Simulation summary

1. AuAs [I4/mmm]: WC density of states within about 0.2 eV of the Fermi level 0.348 states/eV per atom, mean Fermi velocity 10.55 10⁵ m/s